formula	symmetry	case	theory	remark	surface energy γ [J/m2]
MoCo3Al2	P4/mmm	(101) surface, 7.9 Å film	PET-OMat-S (machine-learned potential)	-	2.60
BaLaPd2Sb2	P-3m1	(11-20) surface, slab thickness = 4.6 Å	WC	doubtful: it includes the strain energy of another functional's geometry	0.93
MnHfF6	R-3	(10-10) surface, 8.3 Å film	DFT (r2SCAN)	-	0.68
CuGaAl	P4/nmm	(101) surface, slab thickness = 9.9 Å	DFT (r2SCAN)	-	1.27
Mg8Au3Bi2	Cmmm	(010) surface, slab thickness = 7.3 Å	hybrid DFT (HSE06)	doubtful: it includes the strain energy of another functional's geometry	0.61
K2PbSnAs2	P3m1	(11-20) surface, slab thickness = 8.4 Å	r2SCAN+rVV10+SOC	doubtful: it includes the strain energy of another functional's geometry	0.51
NaO2Cl	C2/c	(100) surface, slab thickness = 8.7 Å	DFT (r2SCAN)	-	0.25
Hf2Zr7	P-62m	(10-10) surface, slab thickness = 22.4 Å	SCAN+rVV10	doubtful: it includes the strain energy of another functional's geometry	1.96
Ca3Mg4	I4/mmm	(101) surface, slab thickness = 11.1 Å	OFR2	doubtful: it includes the strain energy of another functional's geometry	0.72
TaMoO4	I41md	(110) surface, 9.7 Å film	PET-OMAD-S (machine-learned potential)	-	1.44
Ta3W4Mo2	P-3m1	(0001) surface, slab thickness = 16.5 Å	SCAN+rVV10	doubtful: it includes the strain energy of another functional's geometry	3.67
V2Pd3	I4/mmm	(110) surface, slab thickness = 5.7 Å	r2SCAN+D3(BJ)-ATM	doubtful: it includes the strain energy of another functional's geometry	2.41